Relaxed structures from a DFT study of dicobalt hexacarbonyl tert-butylacetylene adsorbed on amorphous HfO2 with 6.7 F per nm²

They can include metastable forms and reference structures, such as a clean host or a free molecule. Learned potentials proposed many of the starting structures, and made any amorphous part.

A slab (C12Co2F8H16Hf28O61), relaxed in r2SCAN+rVV10 with the first 49 atoms held:
127
Lattice="11.0452 0 0 -0.3012 10.8186 0 0 0 37" pbc="T T F"
H 3.936 6.808 5
O 4.146 7.473 5.655
H 0.503 1.544 6.021
H 2.618 3.776 6.006
O 1.034 0.885 6.479
O 1.971 3.436 6.627
H 6.892 8.544 6.691
O 1.544 9.102 6.869
O 9.528 8.735 7.066
Hf 3.057 7.979 7.209
H 4.377 10.627 7.22
O 2.018 6.307 7.3
O 4.565 9.685 7.311
O 6.901 8.257 7.61
Hf -0.088 9.996 7.559
O 10.165 4.413 7.75
Hf 2.333 1.742 7.914
O 4.261 1.958 7.916
Hf 1.026 4.792 7.981
H 6.879 6.044 7.958
O 9.872 0.572 8.287
O 6.962 5.309 8.578
O 7.571 2.533 8.751
Hf 8.725 8.243 8.782
O 1.72 0.124 8.932
Hf 5.617 9.168 9.042
O 1.548 3.061 9.13
Hf 8.717 4.309 9.109
O 3.958 7.954 9.117
Hf 5.618 2.347 9.356
O 9.403 6.454 9.389
O 10.53 9.066 9.431
O 5.564 0.263 9.567
Hf 8.797 1.012 9.78
O 7.66 9.826 9.836
O 0.983 5.385 9.872
O 5.046 4.194 9.951
O 6.887 7.56 9.973
O 9.74 2.813 10.215
Hf 6.206 5.764 10.69
O 1.466 8.172 10.661
Hf 0.733 10.249 10.7
Hf -0.152 6.857 10.828
Hf 0.517 3.438 10.92
O 7.726 4.499 10.956
O 4.279 2.079 11.061
O 6.846 1.814 11.203
Hf 3.387 7.977 11.179
O 5.192 9.052 11.168
O 9.948 0.185 11.262
O 0.978 1.495 11.354
O 4.179 6.144 11.363
Hf 5.183 0.328 11.647
O 10.294 5.042 11.608
O 2.766 10.188 11.573
Hf 4.033 3.954 11.822
O 9.394 8.118 11.812
Hf 7.376 8.709 11.759
O 2.047 4.094 12.202
O 6.854 6.837 12.402
Hf 7.392 3.191 12.608
O 6.7 10.461 12.558
O 5.775 4.397 12.655
O 0.408 9.886 12.724
O 0.404 6.857 12.922
Hf 10.729 1.058 12.992
O -0.044 3.14 13.242
O 2.985 8.092 13.231
O 8.796 1.78 13.319
O 4.419 0.154 13.525
O 3.792 2.736 13.555
Hf 10.304 5.125 13.591
Hf 10.108 8.602 13.75
Hf 2.233 10.107 13.717
O 8.316 4.735 13.752
O 7.868 8.649 13.931
O 1.53 1.165 14.029
O 6.421 1.94 14.016
Hf 1.906 3.284 14.141
Hf 7.785 0.28 14.231
Hf 7.495 6.6 14.262
O 9.514 10.504 14.337
O 3.33 5.169 14.394
Hf 1.919 6.843 14.388
O 9.496 6.81 14.615
O 0.866 5.042 14.824
F 5.483 7.124 14.811
Hf 4.638 1.591 14.927
O 0.952 8.596 14.857
F 6.233 0.09 15.631
F 3.02 10.783 15.622
F 5.206 3.51 15.823
Hf 4.641 5.488 15.798
F 2.899 2.605 15.879
F 6.775 5.517 15.906
F 3.155 7.058 16.063
O 0.168 2.702 16.348
O 8.53 1.223 16.436
H 0.56 9.777 16.416
C 9.06 0.564 17.23
C 0.452 2.029 17.234
O 8.27 7.95 17.234
C 0.296 10.077 17.42
F 4.199 5.297 17.638
C 8.824 8.84 17.699
H 0.695 7.176 17.925
H 2.797 8.653 18.196
O 3.752 1.16 18.259
Co 9.598 10.29 18.296
C 2.623 1.018 18.357
Co 0.883 0.847 18.48
C 0.419 9.711 18.697
C 0.515 7.281 18.997
H 10.489 7.189 19.185
C 2.571 8.681 19.264
H 1.024 6.463 19.511
C 1.054 8.626 19.512
H 3.044 7.817 19.735
H 3.003 9.584 19.695
C 8.962 10.428 19.966
C 0.619 1.501 20.123
C 0.763 8.776 21.002
O 8.539 10.526 21.02
O 0.435 1.908 21.173
H 10.74 8.686 21.207
H 1.104 9.745 21.371
H 1.281 7.997 21.563

A slab (C12Co2F8H16Hf28O61), relaxed in r2SCAN+rVV10 with the first 49 atoms held:
127
Lattice="11.0452 0 0 -0.3012 10.8186 0 0 0 37" pbc="T T F"
H 3.936 6.808 5
O 4.146 7.473 5.655
H 0.503 1.544 6.021
H 2.618 3.776 6.006
O 1.034 0.885 6.479
O 1.971 3.436 6.627
H 6.892 8.544 6.691
O 1.544 9.102 6.869
O 9.528 8.735 7.066
Hf 3.057 7.979 7.209
H 4.377 10.627 7.22
O 2.018 6.307 7.3
O 4.565 9.685 7.311
O 6.901 8.257 7.61
Hf -0.088 9.996 7.559
O 10.165 4.413 7.75
Hf 2.333 1.742 7.914
O 4.261 1.958 7.916
Hf 1.026 4.792 7.981
H 6.879 6.044 7.958
O 9.872 0.572 8.287
O 6.962 5.309 8.578
O 7.571 2.533 8.751
Hf 8.725 8.243 8.782
O 1.72 0.124 8.932
Hf 5.617 9.168 9.042
O 1.548 3.061 9.13
Hf 8.717 4.309 9.109
O 3.958 7.954 9.117
Hf 5.618 2.347 9.356
O 9.403 6.454 9.389
O 10.53 9.066 9.431
O 5.564 0.263 9.567
Hf 8.797 1.012 9.78
O 7.66 9.826 9.836
O 0.983 5.385 9.872
O 5.046 4.194 9.951
O 6.887 7.56 9.973
O 9.74 2.813 10.215
Hf 6.206 5.764 10.69
O 1.466 8.172 10.661
Hf 0.733 10.249 10.7
Hf -0.152 6.857 10.828
Hf 0.517 3.438 10.92
O 7.726 4.499 10.956
O 4.279 2.079 11.061
O 6.846 1.814 11.203
Hf 3.387 7.977 11.179
O 5.192 9.052 11.168
O 9.949 0.185 11.259
O 0.98 1.498 11.361
O 4.18 6.145 11.36
Hf 5.189 0.329 11.65
O 10.299 5.042 11.613
O 2.762 10.18 11.576
Hf 4.034 3.958 11.813
O 9.404 8.116 11.813
Hf 7.382 8.714 11.759
O 2.047 4.101 12.193
O 6.859 6.837 12.392
Hf 7.391 3.191 12.607
O 6.698 10.462 12.569
O 5.774 4.401 12.652
O 0.405 9.89 12.725
O 0.401 6.856 12.942
Hf 10.724 1.058 12.993
O 2.968 8.079 13.239
O 8.791 1.777 13.319
O -0.049 3.14 13.254
O 4.411 0.156 13.521
O 3.793 2.745 13.545
Hf 10.301 5.13 13.599
Hf 2.228 10.096 13.718
O 8.313 4.739 13.755
Hf 10.111 8.607 13.761
O 7.874 8.646 13.904
O 1.513 1.166 14.05
O 6.413 1.943 14.002
Hf 1.914 3.297 14.127
Hf 7.781 0.281 14.249
Hf 7.492 6.606 14.251
O 9.51 10.509 14.344
O 3.305 5.17 14.411
Hf 1.901 6.854 14.426
O 9.491 6.817 14.64
O 0.848 5.015 14.844
F 5.481 7.116 14.769
Hf 4.633 1.597 14.917
O 0.955 8.623 14.865
F 6.211 0.135 15.644
F 3.038 10.802 15.627
F 5.192 3.515 15.822
Hf 4.639 5.503 15.796
F 2.858 2.603 15.873
F 6.78 5.552 15.922
F 3.2 7.091 16.051
H 0.621 10.75 16.216
O 8.522 1.37 16.335
O 7.843 8.961 16.84
C 9.307 1.276 17.184
C 0.344 10.699 17.254
O 0.563 6.974 17.437
C 8.823 9.158 17.407
F 4.23 5.318 17.64
H 3.077 9.482 17.71
C 0.089 7.955 17.78
H 3.242 1.271 17.887
O 0.842 3.636 17.948
C 0.37 2.612 18.12
Co 10.597 1.068 18.34
Co 10.332 9.43 18.287
C 0.814 10.662 18.502
C 2.919 9.44 18.788
C 3.164 1.12 18.964
H 2.426 8.498 19.034
H 3.892 9.445 19.284
C 2.096 10.644 19.277
H 4.166 1.059 19.392
H 2.666 1.99 19.395
C 10.033 1.249 20.025
C 9.956 9.05 19.996
C 1.859 10.54 20.781
H 1.374 9.598 21.041
H 1.539 0.544 21.14
O 9.656 1.355 21.097
O 9.704 8.799 21.079
H 2.814 10.582 21.309

A slab (C12Co2F8H16Hf28O61), relaxed in r2SCAN+rVV10 with the first 49 atoms held:
127
Lattice="11.0452 0 0 -0.3012 10.8186 0 0 0 37" pbc="T T F"
H 3.936 6.808 5
O 4.146 7.473 5.655
H 0.503 1.544 6.021
H 2.618 3.776 6.006
O 1.034 0.885 6.479
O 1.971 3.436 6.627
H 6.892 8.544 6.691
O 1.544 9.102 6.869
O 9.528 8.735 7.066
Hf 3.057 7.979 7.209
H 4.377 10.627 7.22
O 2.018 6.307 7.3
O 4.565 9.685 7.311
O 6.901 8.257 7.61
Hf -0.088 9.996 7.559
O 10.165 4.413 7.75
Hf 2.333 1.742 7.914
O 4.261 1.958 7.916
Hf 1.026 4.792 7.981
H 6.879 6.044 7.958
O 9.872 0.572 8.287
O 6.962 5.309 8.578
O 7.571 2.533 8.751
Hf 8.725 8.243 8.782
O 1.72 0.124 8.932
Hf 5.617 9.168 9.042
O 1.548 3.061 9.13
Hf 8.717 4.309 9.109
O 3.958 7.954 9.117
Hf 5.618 2.347 9.356
O 9.403 6.454 9.389
O 10.53 9.066 9.431
O 5.564 0.263 9.567
Hf 8.797 1.012 9.78
O 7.66 9.826 9.836
O 0.983 5.385 9.872
O 5.046 4.194 9.951
O 6.887 7.56 9.973
O 9.74 2.813 10.215
Hf 6.206 5.764 10.69
O 1.466 8.172 10.661
Hf 0.733 10.249 10.7
Hf -0.152 6.857 10.828
Hf 0.517 3.438 10.92
O 7.726 4.499 10.956
O 4.279 2.079 11.061
O 6.846 1.814 11.203
Hf 3.387 7.977 11.179
O 5.192 9.052 11.168
O 9.947 0.184 11.26
O 0.98 1.495 11.357
O 4.185 6.147 11.364
O 10.296 5.043 11.607
O 2.767 10.183 11.572
Hf 5.174 0.324 11.653
Hf 4.046 3.954 11.822
O 9.402 8.12 11.825
Hf 7.386 8.715 11.757
O 2.058 4.101 12.174
O 6.864 6.841 12.388
Hf 7.391 3.183 12.612
O 6.698 10.46 12.56
O 5.783 4.404 12.663
O 0.405 9.891 12.728
O 0.408 6.851 12.931
Hf 10.721 1.058 12.989
O -0.045 3.142 13.234
O 2.975 8.091 13.237
O 8.794 1.776 13.327
O 4.409 0.164 13.53
O 3.808 2.733 13.552
Hf 10.303 5.126 13.591
Hf 2.225 10.095 13.725
O 8.32 4.726 13.751
Hf 10.12 8.607 13.777
O 7.868 8.65 13.942
O 1.511 1.179 14.042
O 6.424 1.934 14.036
Hf 1.924 3.3 14.096
Hf 7.781 0.265 14.241
Hf 7.5 6.596 14.242
O 9.515 10.508 14.348
O 3.316 5.178 14.372
Hf 1.907 6.851 14.404
O 9.493 6.805 14.617
O 0.859 5.015 14.836
F 5.484 7.124 14.762
O 0.952 8.607 14.867
Hf 4.645 1.587 14.952
F 6.209 0.047 15.604
F 2.993 10.769 15.606
F 2.85 2.652 15.848
F 5.202 3.537 15.783
Hf 4.648 5.508 15.768
F 6.789 5.562 15.914
F 3.174 7.051 16.054
H 1.053 1.075 16.174
O 8.47 1.164 16.446
H 10.452 3.709 16.651
C 0.835 1.136 17.23
C 9.232 0.833 17.257
H 1.868 4.133 17.353
O 10.058 8.333 17.379
F 4.299 5.33 17.629
O 4.389 1.403 17.659
C 10.207 3.896 17.699
H 10.099 4.975 17.83
C 10.154 9.408 17.759
H 9.247 3.429 17.927
C 3.382 1.113 18.142
Co 10.49 0.292 18.29
C 0.56 1.943 18.265
C 1.552 4.19 18.392
O 2.127 8.527 18.385
C 1.913 9.638 18.524
C 0.273 3.373 18.625
H 1.368 5.238 18.638
Co 1.857 0.553 18.761
H 2.372 3.833 19.016
C 9.888 0.285 19.978
C 10.875 3.526 20.078
H 9.954 2.975 20.272
H 10.688 4.58 20.292
C 1.923 0.805 20.535
H 0.599 3.176 20.767
O 9.509 0.274 21.054
O 1.985 0.972 21.661

A slab (C12Co2F8H16Hf28O61), relaxed in r2SCAN+rVV10 with the first 49 atoms held:
127
Lattice="11.0452 0 0 -0.3012 10.8186 0 0 0 37" pbc="T T F"
H 3.936 6.808 5
O 4.146 7.473 5.655
H 0.503 1.544 6.021
H 2.618 3.776 6.006
O 1.034 0.885 6.479
O 1.971 3.436 6.627
H 6.892 8.544 6.691
O 1.544 9.102 6.869
O 9.528 8.735 7.066
Hf 3.057 7.979 7.209
H 4.377 10.627 7.22
O 2.018 6.307 7.3
O 4.565 9.685 7.311
O 6.901 8.257 7.61
Hf -0.088 9.996 7.559
O 10.165 4.413 7.75
Hf 2.333 1.742 7.914
O 4.261 1.958 7.916
Hf 1.026 4.792 7.981
H 6.879 6.044 7.958
O 9.872 0.572 8.287
O 6.962 5.309 8.578
O 7.571 2.533 8.751
Hf 8.725 8.243 8.782
O 1.72 0.124 8.932
Hf 5.617 9.168 9.042
O 1.548 3.061 9.13
Hf 8.717 4.309 9.109
O 3.958 7.954 9.117
Hf 5.618 2.347 9.356
O 9.403 6.454 9.389
O 10.53 9.066 9.431
O 5.564 0.263 9.567
Hf 8.797 1.012 9.78
O 7.66 9.826 9.836
O 0.983 5.385 9.872
O 5.046 4.194 9.951
O 6.887 7.56 9.973
O 9.74 2.813 10.215
Hf 6.206 5.764 10.69
O 1.466 8.172 10.661
Hf 0.733 10.249 10.7
Hf -0.152 6.857 10.828
Hf 0.517 3.438 10.92
O 7.726 4.499 10.956
O 4.279 2.079 11.061
O 6.846 1.814 11.203
Hf 3.387 7.977 11.179
O 5.192 9.052 11.168
O 9.949 0.185 11.258
O 0.982 1.496 11.359
O 4.186 6.148 11.364
O 10.295 5.045 11.61
O 2.769 10.186 11.572
Hf 5.174 0.325 11.655
Hf 4.046 3.954 11.825
O 9.4 8.12 11.822
Hf 7.382 8.714 11.755
O 2.057 4.099 12.171
O 6.864 6.84 12.39
Hf 7.392 3.181 12.612
O 6.7 10.46 12.559
O 5.785 4.401 12.666
O 0.408 9.892 12.725
O 0.405 6.852 12.93
Hf 10.722 1.059 12.99
O -0.049 3.144 13.231
O 2.978 8.094 13.234
O 8.794 1.775 13.331
O 4.412 0.159 13.535
O 3.805 2.727 13.554
Hf 10.302 5.126 13.594
Hf 2.227 10.096 13.722
O 8.318 4.728 13.758
Hf 10.118 8.605 13.766
O 7.867 8.651 13.94
O 6.425 1.926 14.035
O 1.507 1.181 14.052
Hf 1.919 3.297 14.096
Hf 7.786 0.255 14.243
Hf 7.495 6.598 14.246
O 3.325 5.189 14.343
O 9.519 10.504 14.336
Hf 1.909 6.848 14.394
O 9.492 6.81 14.624
O 0.862 5.015 14.831
F 5.478 7.124 14.762
O 0.957 8.605 14.859
Hf 4.649 1.586 14.955
F 6.223 0.042 15.605
F 2.981 10.777 15.608
F 5.221 3.537 15.76
Hf 4.637 5.497 15.755
F 2.845 2.71 15.851
F 6.781 5.571 15.924
F 3.164 7.043 16.057
H 1.276 0.989 16.304
O 8.524 1.154 16.421
H 10.377 9.346 16.652
C 9.331 1.391 17.219
C 0.99 1.012 17.345
H 1.795 9.038 17.346
O 4.44 1.383 17.572
O 10.436 4.693 17.588
F 4.227 5.253 17.597
H 10.021 7.994 17.743
C 10.104 9.081 17.675
C 10.536 3.591 17.87
H 9.13 9.517 17.913
C 3.44 1.441 18.149
Co 10.576 1.857 18.308
C 0.671 0.215 18.368
C 1.46 8.852 18.367
H 1.323 7.776 18.497
C 0.136 9.579 18.653
Co 1.909 1.64 18.943
H 2.239 9.183 19.058
C 2.028 3.4 19.162
O 2.073 4.518 19.378
C 9.904 1.772 19.965
C 10.725 9.307 20.083
H 10.551 8.237 20.21
H 9.793 9.828 20.308
C 2.064 1.087 20.638
H 0.432 9.61 20.81
O 9.494 1.708 21.027
O 2.244 0.739 21.71

A slab (C12Co2F8H16Hf28O61), relaxed in r2SCAN+rVV10 with the first 49 atoms held:
127
Lattice="11.0452 0 0 -0.3012 10.8186 0 0 0 37" pbc="T T F"
H 3.936 6.808 5
O 4.146 7.473 5.655
H 0.503 1.544 6.021
H 2.618 3.776 6.006
O 1.034 0.885 6.479
O 1.971 3.436 6.627
H 6.892 8.544 6.691
O 1.544 9.102 6.869
O 9.528 8.735 7.066
Hf 3.057 7.979 7.209
H 4.377 10.627 7.22
O 2.018 6.307 7.3
O 4.565 9.685 7.311
O 6.901 8.257 7.61
Hf -0.088 9.996 7.559
O 10.165 4.413 7.75
Hf 2.333 1.742 7.914
O 4.261 1.958 7.916
Hf 1.026 4.792 7.981
H 6.879 6.044 7.958
O 9.872 0.572 8.287
O 6.962 5.309 8.578
O 7.571 2.533 8.751
Hf 8.725 8.243 8.782
O 1.72 0.124 8.932
Hf 5.617 9.168 9.042
O 1.548 3.061 9.13
Hf 8.717 4.309 9.109
O 3.958 7.954 9.117
Hf 5.618 2.347 9.356
O 9.403 6.454 9.389
O 10.53 9.066 9.431
O 5.564 0.263 9.567
Hf 8.797 1.012 9.78
O 7.66 9.826 9.836
O 0.983 5.385 9.872
O 5.046 4.194 9.951
O 6.887 7.56 9.973
O 9.74 2.813 10.215
Hf 6.206 5.764 10.69
O 1.466 8.172 10.661
Hf 0.733 10.249 10.7
Hf -0.152 6.857 10.828
Hf 0.517 3.438 10.92
O 7.726 4.499 10.956
O 4.279 2.079 11.061
O 6.846 1.814 11.203
Hf 3.387 7.977 11.179
O 5.192 9.052 11.168
O 9.956 0.183 11.255
O 0.985 1.497 11.358
O 4.181 6.146 11.359
Hf 5.181 0.327 11.649
O 10.295 5.042 11.609
O 2.765 10.182 11.58
Hf 4.036 3.958 11.812
O 9.401 8.119 11.814
Hf 7.38 8.707 11.761
O 2.05 4.1 12.188
O 6.857 6.836 12.407
Hf 7.391 3.194 12.606
O 6.7 10.462 12.553
O 5.772 4.4 12.651
O 0.409 9.889 12.725
O 0.407 6.851 12.932
Hf 10.726 1.058 12.987
O -0.046 3.137 13.24
O 2.973 8.08 13.24
O 8.794 1.781 13.305
O 4.42 0.14 13.532
O 3.795 2.735 13.543
Hf 10.298 5.125 13.593
Hf 2.227 10.094 13.729
O 8.312 4.737 13.756
Hf 10.114 8.608 13.759
O 7.87 8.656 13.923
O 1.513 1.165 14.048
O 6.412 1.937 14.001
Hf 1.913 3.29 14.117
Hf 7.784 0.282 14.224
Hf 7.495 6.609 14.271
O 9.511 10.512 14.336
O 3.319 5.173 14.393
Hf 1.901 6.846 14.412
O 9.497 6.812 14.61
O 0.855 5.005 14.831
F 5.484 7.13 14.821
Hf 4.633 1.594 14.915
O 0.955 8.615 14.861
F 3.03 10.817 15.64
F 6.264 0.113 15.65
F 5.183 3.499 15.827
Hf 4.632 5.49 15.799
F 2.854 2.617 15.866
F 6.763 5.497 15.894
F 3.16 7.06 16.071
H 0.482 10.749 16.256
O 8.561 1.417 16.368
O 8.166 8.067 16.994
C 9.05 0.724 17.161
H 0.726 2.769 17.214
O 0.27 6.754 17.339
C 0.218 10.627 17.294
C 8.731 8.951 17.461
F 4.185 5.274 17.634
C 0.406 7.763 17.86
H 2.876 1.567 18.043
Co 9.522 10.376 18.158
C 0.414 2.871 18.255
H 10.368 2.892 18.3
O 3.533 9.359 18.349
C 0.541 0.429 18.48
C 2.401 9.363 18.473
H 0.788 3.827 18.628
Co 0.654 9.34 18.654
C 0.98 1.72 19.103
C 2.517 1.76 19.055
H 2.865 2.748 19.359
H 2.943 1.018 19.732
C 8.832 10.5 19.809
C 0.484 9.074 20.413
C 0.511 1.863 20.549
H 10.469 1.919 20.61
O 8.374 10.575 20.85
H 0.92 2.779 20.98
H 0.85 1.023 21.158
O 0.363 8.922 21.538

A slab (C12Co2F8H16Hf28O61), relaxed in r2SCAN+rVV10 with the first 49 atoms held:
127
Lattice="11.0452 0 0 -0.3012 10.8186 0 0 0 37" pbc="T T F"
H 3.936 6.808 5
O 4.146 7.473 5.655
H 0.503 1.544 6.021
H 2.618 3.776 6.006
O 1.034 0.885 6.479
O 1.971 3.436 6.627
H 6.892 8.544 6.691
O 1.544 9.102 6.869
O 9.528 8.735 7.066
Hf 3.057 7.979 7.209
H 4.377 10.627 7.22
O 2.018 6.307 7.3
O 4.565 9.685 7.311
O 6.901 8.257 7.61
Hf -0.088 9.996 7.559
O 10.165 4.413 7.75
Hf 2.333 1.742 7.914
O 4.261 1.958 7.916
Hf 1.026 4.792 7.981
H 6.879 6.044 7.958
O 9.872 0.572 8.287
O 6.962 5.309 8.578
O 7.571 2.533 8.751
Hf 8.725 8.243 8.782
O 1.72 0.124 8.932
Hf 5.617 9.168 9.042
O 1.548 3.061 9.13
Hf 8.717 4.309 9.109
O 3.958 7.954 9.117
Hf 5.618 2.347 9.356
O 9.403 6.454 9.389
O 10.53 9.066 9.431
O 5.564 0.263 9.567
Hf 8.797 1.012 9.78
O 7.66 9.826 9.836
O 0.983 5.385 9.872
O 5.046 4.194 9.951
O 6.887 7.56 9.973
O 9.74 2.813 10.215
Hf 6.206 5.764 10.69
O 1.466 8.172 10.661
Hf 0.733 10.249 10.7
Hf -0.152 6.857 10.828
Hf 0.517 3.438 10.92
O 7.726 4.499 10.956
O 4.279 2.079 11.061
O 6.846 1.814 11.203
Hf 3.387 7.977 11.179
O 5.192 9.052 11.168
O 9.949 0.184 11.262
O 0.978 1.496 11.354
O 4.178 6.144 11.363
Hf 5.181 0.328 11.647
O 10.294 5.042 11.608
O 2.765 10.187 11.573
Hf 4.032 3.954 11.822
O 9.395 8.117 11.811
Hf 7.375 8.709 11.759
O 2.046 4.093 12.203
O 6.854 6.837 12.404
Hf 7.392 3.192 12.608
O 6.699 10.462 12.555
O 5.774 4.397 12.655
O 0.408 9.886 12.725
O 0.404 6.858 12.922
Hf 10.729 1.059 12.992
O -0.044 3.14 13.243
O 2.985 8.091 13.231
O 8.796 1.78 13.314
O 4.419 0.151 13.526
O 3.791 2.736 13.555
Hf 10.303 5.125 13.591
Hf 10.107 8.603 13.748
Hf 2.231 10.106 13.719
O 8.316 4.737 13.752
O 7.869 8.652 13.927
O 1.531 1.165 14.028
O 6.419 1.938 14.013
Hf 1.906 3.283 14.144
Hf 7.785 0.28 14.227
Hf 7.496 6.603 14.264
O 9.513 10.506 14.339
O 3.329 5.167 14.394
Hf 1.919 6.843 14.389
O 9.496 6.812 14.617
O 0.865 5.043 14.825
F 5.484 7.125 14.814
Hf 4.638 1.589 14.925
O 0.952 8.597 14.858
F 6.238 0.088 15.631
F 3.02 10.783 15.623
F 5.206 3.507 15.824
Hf 4.643 5.487 15.797
F 2.901 2.599 15.882
F 6.775 5.511 15.902
F 3.155 7.056 16.063
O 0.175 2.69 16.337
O 8.512 1.285 16.412
H 0.498 9.727 16.428
C 9.013 0.601 17.204
C 0.431 2.003 17.222
O 8.154 7.989 17.157
C 0.214 10.037 17.424
F 4.204 5.297 17.639
C 8.714 8.866 17.642
H 0.466 7.115 18.002
H 2.633 8.5 18.217
O 3.69 1.081 18.305
Co 9.506 10.293 18.268
C 2.558 0.954 18.381
Co 0.813 0.811 18.475
C 0.307 9.681 18.706
C 0.299 7.258 19.072
H 10.271 7.221 19.268
C 2.416 8.575 19.284
C 0.901 8.592 19.545
H 0.774 6.433 19.607
H 2.89 9.475 19.68
H 2.859 7.71 19.783
C 8.837 10.436 19.925
C 0.531 1.475 20.11
C 0.628 8.794 21.033
O 8.389 10.539 20.969
O 0.334 1.886 21.157
H 10.604 8.764 21.248
H 1.022 9.753 21.375
H 1.111 8.004 21.611
